{"compound": "(0 0 1)-oriented As1 Ga1 Na1 surface", "space_group": "C2/m", "system": "film thickness 14.2 Å", "method": "rVV10", "valence band maximum below the vacuum level [eV]": 3.20}
{"compound": "AsP", "space_group": "P3m1", "system": "sheet, 1 layer", "method": "v2-sregTM", "remark": "doubtful", "valence band maximum below the vacuum level [eV]": 6.26}
{"compound": "W4MoS7Se3", "space_group": "Cm", "system": "sheet, 2 layers", "method": "r2SCAN+rVV10+SOC", "remark": "doubtful", "valence band maximum below the vacuum level [eV]": 5.56}
{"compound": "C1 I2 Y2", "space_group": "P-3m1", "system": "two-dimensional crystal, layer number N = 1", "method": "r2SCAN+rVV10", "valence band maximum below the vacuum level [eV]": 5.34}
{"compound": "(1 0 0)-oriented As1 Ca2 Cd1 Sb1 surface", "space_group": "Cmc21", "system": "film thickness 8.8 Å", "method": "PBEsol", "valence band maximum below the vacuum level [eV]": 3.68}
{"compound": "(1 0 0)-oriented Cd1 Hg4 S1 Se4 surface", "space_group": "I-4m2", "system": "film thickness 4.3 Å", "method": "r2SCAN", "valence band maximum below the vacuum level [eV]": 5.65}
{"compound": "(1 0 0)-oriented Ba1 I4 surface", "space_group": "P-1", "system": "film thickness 11.5 Å", "method": "r2SCAN+D3(BJ)-ATM", "valence band maximum below the vacuum level [eV]": 6.27}
{"compound": "(11-20)-oriented Cu2 Se2 Sr1 surface", "space_group": "P-3m1", "system": "film thickness 6.2 Å", "method": "PBEsol", "valence band maximum below the vacuum level [eV]": 3.69}
{"compound": "(1 0 1)-oriented tetragonal Ag2CdI4 surface", "space_group": "I-42m", "system": "film thickness 11.3 Å", "method": "TASK", "valence band maximum below the vacuum level [eV]": 6.36}
{"compound": "Mg1 O6 Sn4 Zn1", "system": "neutral Zn antisite on the Sn site (Zn_Sn) (site 2 of 4) in a sheet, 36-site supercell", "method": "vdW-DF2", "remark": "doubtful", "valence band maximum below the vacuum level [eV]": 5.37}
{"compound": "(11-20)-oriented Au3 Rb1 Si1 surface", "space_group": "R3m", "system": "film thickness 6.8 Å", "method": "PBEsol", "valence band maximum below the vacuum level [eV]": 3.79}
{"compound": "(1 0 1)-oriented α-WO3 surface", "space_group": "P4/ncc", "system": "film thickness 6.6 Å", "method": "HSE06", "valence band maximum below the vacuum level [eV]": 9.61}
{"compound": "(1 1 0)-oriented Li2 O3 Si1 surface", "space_group": "Cmc21", "system": "film thickness 4.7 Å", "method": "r2SCAN", "valence band maximum below the vacuum level [eV]": 5.90}
{"compound": "(0 1 0)-oriented Al2 In3 P3 Sb2 surface", "space_group": "Cm", "system": "film thickness 6.3 Å", "method": "HSEsol", "valence band maximum below the vacuum level [eV]": 5.58}
{"compound": "F2 Mn1 O6 S2", "space_group": "P-3", "system": "two-dimensional crystal, layer number N = 1", "method": "rVV10", "valence band maximum below the vacuum level [eV]": 6.40}
{"compound": "Sn2PtS6", "system": "neutral Sn-on-S antisite (next to 3 Sn) in a sheet, 27-atom cell", "method": "HSE06", "remark": "doubtful", "valence band maximum below the vacuum level [eV]": 6.13}
{"compound": "(3 1 1)-oriented cubic Mg2Si surface", "system": "film thickness 11.4 Å", "method": "HSE06", "valence band maximum below the vacuum level [eV]": 3.83}
{"compound": "(11-20)-oriented Al3 As5 B1 Ga1 surface", "space_group": "R3m", "system": "film thickness 3.9 Å", "method": "HSEsol", "valence band maximum below the vacuum level [eV]": 5.91}
{"compound": "(1 1 0)-oriented La1 O1 S1 surface", "space_group": "Cmce", "system": "film thickness 8.0 Å", "method": "PBEsol", "valence band maximum below the vacuum level [eV]": 3.65}
{"compound": "RbHgF2Br", "space_group": "P21/m", "system": "(010) surface, 9.7 Å film", "method": "HSE12s", "valence band maximum below the vacuum level [eV]": 7.35}
{"compound": "(0 1 0)-oriented Cd5 Se3 Te2 surface", "space_group": "R3m", "system": "film thickness 4.4 Å", "method": "PBEsol", "valence band maximum below the vacuum level [eV]": 5.58}
{"compound": "(11-20)-oriented Hg2 S1 Te2 Zn1 surface", "space_group": "P3m1", "system": "film thickness 6.5 Å", "method": "HSEsol", "valence band maximum below the vacuum level [eV]": 5.81}
{"compound": "LaOH", "space_group": "F-43m", "system": "(110) surface, 6.0 Å film", "method": "r2SCAN+rVV10", "valence band maximum below the vacuum level [eV]": 4.35}
{"compound": "(11-20)-oriented Cu1 La1 S2 surface", "space_group": "P3m1", "system": "film thickness 10.1 Å", "method": "r2SCAN+rVV10", "valence band maximum below the vacuum level [eV]": 4.10}
{"compound": "(11-20)-oriented Al4 As4 In1 Sb1 surface", "space_group": "R3m", "system": "film thickness 8.3 Å", "method": "r2SCAN", "valence band maximum below the vacuum level [eV]": 5.37}
{"compound": "Ca1 Mg1 O2", "system": "(010) thin film, slab thickness of about 9 Å", "method": "r2SCAN", "valence band maximum below the vacuum level [eV]": 4.59}
{"compound": "(1 0 0)-oriented I5 K2 Mn1 surface", "space_group": "I4mm", "system": "film thickness 4.2 Å", "method": "r2SCAN", "valence band maximum below the vacuum level [eV]": 6.01}
{"compound": "(1 1 0)-oriented polar orthorhombic ZrO2 surface", "system": "film thickness 3.6 Å", "method": "HSE06", "valence band maximum below the vacuum level [eV]": 6.76}
{"compound": "(11-20)-oriented Cd1 Se2 Te2 Zn3 surface", "space_group": "P3m1", "system": "film thickness 8.4 Å", "method": "rMS-RPBEl", "valence band maximum below the vacuum level [eV]": 5.43}
{"compound": "CdHg2Zn2Se5", "space_group": "R3m", "system": "(11-20) surface, 8.4 Å film", "method": "r2SCAN", "valence band maximum below the vacuum level [eV]": 5.82}
{"compound": "BaSi2", "space_group": "P4332", "system": "(001) surface, 15.0 Å film", "method": "HSE06", "valence band maximum below the vacuum level [eV]": 3.02}
{"compound": "(1 0 0)-oriented Ag1 Cu1 Hg1 S4 Si1 surface", "space_group": "I-4", "system": "film thickness 5.5 Å", "method": "LDA", "valence band maximum below the vacuum level [eV]": 5.92}